Within vdW-DF2, La2AsBr2 in P-3m1 is found to have a DOS within ~0.4 eV of E<sub>F</sub> of 0.413 states/eV per atom.